Calculated properties

When the product complex (PC) for NbH2F3 + H2 → NbH3F2 + HF (protolysis, gas phase) (spin multiplicity 1) is calculated with PBE0-D3(BJ)//ωB97X-D3(BJ) (remark: not checked against measurements), the enthalpy at 298 K relative to the separated reactants is 83.5 kJ/mol.
When Li incorporated on the Mg sublattice adjacent to Li incorporated on the Mg sublattice in magnesium oxide (charge -1, spin 1/2, about C2v symmetry, nucleus: O with 6 Mg at 2.10 to 2.17 Å, 2.78 Å from the atom with the most spin) is calculated with hybrid DFT (HSE06) (remark: HSE06, which gave the structure, may spread the hole too far), the net p spin on the atom (in its PAW sphere) is 0.093 electrons.
When the etch step (*O)Si(CH3)3 + HF(g) + MeOH(g) → (*O)SiF(CH3)2 + CH3OH(g) + CH4(g) (HF replacing CH3, with MeOH as the proton's relay) on tetragonal α-cristobalite SiO2(101) slab covered by 2.4 OSi(CH3)3 and 2.4 OH per nm² (1.63 nm² supercell) is calculated with transition-state theory on HSE06-D3(BJ)//r²SCAN+rVV10 (remark: r2SCAN+rVV10 missed its lab check on barriers), the log10 of the rate constant of crossing the barrier in s⁻¹ (from the adsorbed state, 25 °C) is -26.2, the log10 of the rate constant of crossing the barrier in s⁻¹ (from the adsorbed state, 250 °C) is -9.8 and the log10 of the rate constant of crossing the barrier in s⁻¹ (from the adsorbed state, 600 °C) is -1.1.
We ran harmonic transition-state theory on optB88-vdW//rev-vdW-DF2 on Si2Cl6* → SiCl2SiCl3* + Cl* on Si-terminated ZrSi2(021) (c < a < b) (remark: the same calculation in rev-vdW-DF2 missed its lab check on barriers; DFT didn't follow the whole path) and found that its log10 of the backward rate constant in s⁻¹ (300 °C, per site at unit coverages) is -3.6 and its log10 of the reaction probability per collision from the gas (300 °C) is -1.6.